[HSE] Ni2AuCd (P4/mmm), +0.5% uniaxial deformation along [100]: lowest q = 0 optical phonon frequency ν_opt (minus sign if imaginary) = 74.87 cm⁻¹